## AlEt3 adsorbed on bare InP(110), coverage 0.68 × 10¹⁴ cm⁻², molecular state
r2SCAN+rVV10 results
distortion energy of the surface on adsorption: 0.22 eV
deformation energy of the adsorbate: 0.60 eV
interaction energy of the strained adsorbate and surface in the distortion/interaction analysis: -2.56 eV
ΔE_c,nl on adsorption (nonlocal dispersion term): -0.50 eV

## amorphous phase of In-Ga-Zn-O with 3:1:2 cation stoichiometry, Zn atom (neighbours O at 1.93, 1.99, 2.09 and 2.11 Å; nearest metal In at 3.00 Å), pristine, quenched model 7
r2SCAN ΔSCF results
remark: not checked against measurements; a learned potential made the glass
Zn 2p core-level shift (CLS) from the mean Zn binding energy in the pristine film: -0.02 eV

## Pca2₁ ZrO2 with 6.25% Y on cation sites, compensated by vacancies on 1.56% of O sites, lattice-matched to the polar phase's (001) plane under 0% biaxial strain, own minimum-energy orientation, cation disorder from a single Zr30Y2O63 SQS
r2SCAN+rVV10 results
remark: not checked against measurements
shortest cell edge in the pseudocubic setting: 5.076 Å
intermediate pseudocubic lattice parameter: 5.112 Å
max(a_pc, b_pc, c_pc): 5.281 Å

## zirconium (space group P6_3/mmc), beryllium on a zirconium site at an I2-type (0001) stacking fault
PBEsol on r2SCAN geometries results
remark: not checked against measurements
segregation energy at the site closest to the fault plane (negative = bound): -0.097 eV
segregation energy at the lowest-energy site near the fault (negative = bound): -0.098 eV